compound  theory  remark  log10 of the backward rate constant in s⁻¹ (300 °C, per site at unit coverages)
the reaction Ru(C6H6)* + O* → Ru(cyclo[CCHCHCHCHCH])* + OH* on Ru(10-15)  harmonic transition-state theory on RPBE//rev-vdW-DF2  an adsorbate's ring lies on the surface, and has nearly left its metal  2.5